Calculated properties

At the r2SCAN+rVV10 level, a free-standing (011) film of 8 cation layers cut from polar orthorhombic (Pca21) Hf0.5Zr0.5O2 (polar axis c, Hf and Zr in alternate planes, with 1 × (3 O replaced by 2 N) on each face per 37 Å² cell) (remark: not checked against measurements) shows a polar displacement at the film center normalized to the bulk value (along the bulk polar direction) of 49 %, an in-plane polar displacement of cations relative to anions at the film centre (magnitude) of 0.189 Å and an out-of-plane cation displacement relative to the anions at the slab centre (towards the positive face) of 0.020 Å.